First-principles data

Crystal & Case & Functional & Remark & Segregation energy E_seg (zero: solute substituting in bulk Al3Sc, negative: bound) [eV] \\
\hline
P substituting for Sc at the Σ3 (112)[1-10] symmetric tilt grain boundary in L1_2 Al3Sc & solute swapped for a Sc atom 1.6 Å from the plane of the boundary, one per 1.64 nm² of boundary area & r2SCAN & not checked against measurements; the solute relaxes over 1 Å off that site & -0.98 \\